| formula | space group | system | method | remark | result |
|---|---|---|---|---|---|
| lanthanum niobium nitride (La3Nb2N6) | I4/mmm, tetragonal | - | r²SCAN | - | Δa/a (%) per 1% ΔV/V 0.30; percent change in lattice parameter c per 1% change in volume 0.40 |
| hafnium nickel bismuth antimonide (Hf3Ni4Bi2Sb2) | I-42m, tetragonal | - | r²SCAN | - | strongest infrared line wavenumber 224 1/cm; band strength A of the most intense IR absorption 886 km/mol; IR intensity summed over all modes 2315 km/mol; ωLO,max 243 1/cm |
| cubic Hf3N4 | I-43d, cubic | - | HSE06 with spin–orbit coupling | - | 900 K intrinsic carrier concentration 8.3e+14 cm^-3 |
| strontium tin selenide (SrSn3Se4) | Pm, monoclinic | - | r2SCAN and r2SCAN+rVV10 | - | static εr 35.1 |
| CoCuO2 delafossite | - | T/K = 300 | r2SCAN+U | - | size of cubic forces relative to harmonic forces in per cent for classical thermal motion 14; four-phonon percentage of the total scattering rate of heat-carrying phonons 12; percent of lattice heat conduction due to interband phonon tunneling 0.00 |
| SrNi2Al9 | P6/mmm | - | r²SCAN | - | mean phonon frequency ⟨ω⟩ for Sr atoms 86 1/cm; mean phonon frequency ⟨ω⟩ for Ni atoms 214 1/cm; mean phonon frequency ⟨ω⟩ for Al atoms 248 1/cm |
| strontium bismuth tin sulfide (SrBi2SnS6) | R3, rhombohedral | - | r2SCAN+rVV10 | - | maximum phonon wavenumber 313 1/cm; highest LO phonon frequency at Γ 309 1/cm; phonon band center 163 1/cm; Debye temperature θD from the average phonon frequency 312 K; maximum phonon gap width Δω_max 0 1/cm; zero-point energy 30.2 meV/atom |
| strontium cobalt nitride (Sr2CoN2) | I4/mmm, tetragonal | T/K = 300 | r²SCAN | - | a-axis lattice thermal conductivity of a single 100 nm grain 4.9 W/m-K; lattice contribution to the thermal conductivity along b within one grain of size 100 nm 4.9 W/m-K; lattice contribution to the thermal conductivity along c within one grain of size 100 nm 7.0 W/m-K |
| Al2CTe | I-42d, tetragonal | T/K = 600 | r²SCAN | - | a-axis lattice thermal conductivity of a single 100 nm grain 5.3 W/m-K; lattice contribution to the thermal conductivity along b within one grain of size 100 nm 5.3 W/m-K; lattice contribution to the thermal conductivity along c within one grain of size 100 nm 5.4 W/m-K |
| Ba3BO3As | P6_3/mmc, hexagonal | conduction-band electrons | r2SCAN with spin–orbit coupling | - | thermopower S with 1e+18 carriers/cm³ at 900 K -732 uV/K; thermopower S with 1e+19 carriers/cm³ at 900 K -534 uV/K; thermopower S with 1e+20 carriers/cm³ at 900 K -338 uV/K; thermopower S with 1e+21 carriers/cm³ at 900 K -160 uV/K |
| CaLaPtZn | Amm2 | - | PBEsol with spin–orbit coupling | - | median phonon energy weighted by contribution to the resistivity at 77 K 7.6 meV |
| HfMoSi | Pnma | - | r²SCAN | - | 0 K compliance matrix element S11 4.28 1/TPa; 0 K compliance matrix element S22 5.68 1/TPa; 0 K compliance matrix element S33 3.16 1/TPa; 0 K compliance matrix element S12 -2.39 1/TPa; 0 K compliance matrix element S13 -0.35 1/TPa; 0 K compliance matrix element S23 -1.24 1/TPa |
| CrYTeO6 | P-31c, trigonal | - | r2SCAN+U | - | unsigned on-site spin magnetic moment (Cr, w/ SOC) 2.42 Bohr magnetons |
| magnesium zinc oxide (MgZn7O8) | Cm, monoclinic | conduction-band electrons | HSE06 with spin–orbit coupling | - | thermopower S with 1e+18 carriers/cm³ at 600 K -415 uV/K; thermopower S with 1e+19 carriers/cm³ at 600 K -224 uV/K; thermopower S with 1e+20 carriers/cm³ at 600 K -76 uV/K |
| ZnFeO5P | Cc, monoclinic | - | r2SCAN+U and HSE06 | signs depend on the cell's orientation | piezoelectric matrix element d11 (strain-charge form) 1.2 pC/N; piezoelectric matrix element d12 (strain-charge form) -1.5 pC/N; piezoelectric matrix element d13 (strain-charge form) 4.2 pC/N; piezoelectric matrix element d15 (strain-charge form) -6.2 pC/N; piezoelectric matrix element d24 (strain-charge form) 1.9 pC/N; piezoelectric matrix element d26 (strain-charge form) -1.3 pC/N |
| Ca5Ge3O11 | P-1, triclinic | hole transport | HSE06 with spin–orbit coupling | - | thermopower S with 1e+18 carriers/cm³ at 600 K 750 uV/K; thermopower S with 1e+19 carriers/cm³ at 600 K 551 uV/K; thermopower S with 1e+20 carriers/cm³ at 600 K 353 uV/K; thermopower S with 1e+21 carriers/cm³ at 600 K 160 uV/K |
| Cd3Te2S | P3m1 | holes | HSE06 with spin–orbit coupling | - | peak τ-scaled power factor σS²/τ at 600 K under the constraint abs(S) ≥ 100 μV K⁻¹ 7.4 ×10¹⁰ W/(m K² s); peak τ-scaled power factor σS²/τ at 900 K under the constraint abs(S) ≥ 100 μV K⁻¹ 12 ×10¹⁰ W/(m K² s) |
| Bi4Te5S | Cm, monoclinic | conduction-band electrons | HSE06 with spin–orbit coupling | - | thermopower S with 1e+18 carriers/cm³ at 600 K -21 uV/K; thermopower S with 1e+19 carriers/cm³ at 600 K -71 uV/K; thermopower S with 1e+20 carriers/cm³ at 600 K -78 uV/K |
| lithium barium niobium nitride (Li3Ba2NbN4) | C2/c, monoclinic | hole transport | r2SCAN with spin–orbit coupling | - | thermopower S with 1e+18 carriers/cm³ at 900 K 831 uV/K; thermopower S with 1e+19 carriers/cm³ at 900 K 633 uV/K; thermopower S with 1e+20 carriers/cm³ at 900 K 434 uV/K; thermopower S with 1e+21 carriers/cm³ at 900 K 236 uV/K |
| monoclinic SiP2O7 | P2_1/c, monoclinic | T/K = 600 | r²SCAN | - | median free path ℓ of the phonons that carry heat 7.3 nm; thermal-conductivity-weighted median phonon group velocity 3.7 km/s; median lifetime of heat-carrying phonons 2.2 ps |
| Cu2InAlTe4 | I-42m | - | r2SCAN+rVV10 and r2SCAN | - | isotropic average of the electronic dielectric tensor 9.93 |
| HoRe2 | P63/mmc | - | r²SCAN | - | vibrational Helmholtz free energy at 50 K 23 meV/atom; vibrational Helmholtz free energy at 100 K 18 meV/atom; vibrational Helmholtz free energy at 200 K -5 meV/atom; vibrational Helmholtz free energy at 298 K -40 meV/atom; vibrational Helmholtz free energy at 600 K -192 meV/atom; vibrational Helmholtz free energy at 1000 K -452 meV/atom |
| nickel aluminum sulfide (NiAlS2) | I2_12_12_1, orthorhombic | - | r2SCAN+U and HSE06 | signs depend on the cell's orientation | piezoelectric matrix element d14 (strain-charge form) 2.6 pC/N; piezoelectric matrix element d16 (strain-charge form) -4.2 pC/N; piezoelectric matrix element d21 (strain-charge form) 1.1 pC/N; piezoelectric matrix element d22 (strain-charge form) -3.3 pC/N; piezoelectric matrix element d23 (strain-charge form) 1.1 pC/N; piezoelectric matrix element d25 (strain-charge form) 2.6 pC/N |
| HgMgSi2P4 | I-4, tetragonal | - | r²SCAN | - | highest longitudinal piezoelectric constant e 0.17 C/m2; largest longitudinal piezoelectric modulus d 1.7 pC/N; max. shear d coefficient 3.7 pC/N; hydrostatic piezoelectric strain coefficient (magnitude) 0.0 pC/N; effective g33 along the optimum direction 14.7 mV m/N; maximum thickness-mode electromechanical coupling coefficient k_t² 0.2 % |
| intermetallic FeCo3Al4 | P4/mmm, tetragonal | - | r²SCAN | without LO-TO splitting | ω_max(Γ) 403 1/cm |
| GeAsSe | Pnna, orthorhombic | hole transport | HSE06 with spin–orbit coupling | - | maximum PF/τ at 300 K 17 ×10¹⁰ W/(m K² s); maximum PF/τ at 600 K 25 ×10¹⁰ W/(m K² s); maximum PF/τ at 900 K 27 ×10¹⁰ W/(m K² s) |
| α-cristobalite SiO2 | - | - | r²SCAN | - | rms displacement of Si along c at 298 K 0.088 angstrom; Si RMS displacement ⊥ c at 298 K 0.086 angstrom; rms displacement of O along c at 298 K 0.116 angstrom; O RMS displacement ⊥ c at 298 K 0.130 angstrom |
| K2SiO2N2H4 | P2_1/c, monoclinic | - | r²SCAN | - | electronic contribution to the dielectric constant 2.59; ionic contribution to the dielectric constant 4.33; index of refraction (n) 1.61; birefringence 0.010; sub-gap reflectivity R 0.054; electronic polarizability αe 10.3 Å³ per formula unit |
| platinum tin sulfide (PtSnS4) | P2/m, monoclinic | T/K = 300 | r2SCAN+rVV10 | - | a-axis lattice thermal conductivity of a single 100 nm grain 16 W/m-K; lattice contribution to the thermal conductivity along b within one grain of size 100 nm 20 W/m-K; lattice contribution to the thermal conductivity along c within one grain of size 100 nm 0.94 W/m-K |
| AuInGeS3 | Cmcm | - | r2SCAN with spin–orbit coupling | The undoped crystal's own electrons and holes change the coefficient by 10 μV/K or more up to 10¹⁸ per cm³ at 900 K, and the second set's often at heavier doping and lower temperature too. Those values hang on the gap, and on giving electrons and holes the same relaxation time. r2SCAN usually makes a gap too narrow. HSE06 gives these bands a gap of 1.23 eV | 600 K intrinsic carrier concentration 7.8e+15 cm^-3; 900 K intrinsic carrier concentration 2.8e+17 cm^-3 |
| iron scandium oxide (Fe2Sc2O7) | Fd-3m, cubic | - | r2SCAN+U | - | single-axis rms displacement u_rms (Fe, 0 K) 0.036 angstrom; single-axis rms displacement u_rms (Sc, 0 K) 0.051 angstrom; single-axis rms displacement u_rms (O, 0 K) 0.058 angstrom |
| KNaTeO3·3H2O | P31c | - | r²SCAN | - | vibrational Helmholtz free energy at 50 K 159 meV/atom; vibrational Helmholtz free energy at 100 K 157 meV/atom; vibrational Helmholtz free energy at 200 K 148 meV/atom; vibrational Helmholtz free energy at 298 K 132 meV/atom; vibrational Helmholtz free energy at 600 K 55 meV/atom; vibrational Helmholtz free energy at 1000 K -91 meV/atom |